DFT results

SrCu2O2 (space group I4_1/amd) by HSE06 => calculated Eg^dir 3.19 eV, calculated band gap including spin-orbit coupling 3.14 eV [experiment: band gap 3.3 eV (tetragonal, direct), optical gap 3.3 eV (tetragonal, direct, approximate)]
Pm-3n Mo3Ga(100) deposited on P4/nmm Ba2OTe(001), lattice match 2 by r2SCAN+rVV10 with HSE06 band edges (remark: this method failed a lab check: a barrier's change between two metals on one substrate) => n-SBH 0.0899 eV, p-SBH 2.33 eV
P63/mmc Zr(10-11) on P-1 In4Sn3O12(01-1) by r2SCAN+rVV10 (remark: this method failed a lab check: work of separation) => work of separation (WoS) 4.06 J/m2
monolayer GaSe in contact with Pt3Sn(111) by r2SCAN+rVV10 => unrelaxed interfacial cleavage energy 0.670 J/m2, interfacial spacing 2.67 angstrom, contact work function 5.25 eV, shift of the vacuum level caused by the 2D overlayer -0.984 eV